{"formula": "tristrontium silicate", "sg": "No. 140", "xc": "derived from diffusion Monte Carlo on cohesion (with LDA's fixed nodes) and from the RPA on formation and cohesion (on r²SCAN's orbitals)", "cohesive-energy deficit in the random-phase approximation (RPA) [eV atom⁻¹]": 0.25}